Calculations on BaSm2Te4 (Pnma) with r2SCAN+rVV10 yield an effective hole mass parallel to a of 0.27 m0, a hole effective mass along the c axis of 0.95 m0 and a hole eff. mass (b direction) of 1.5 m0.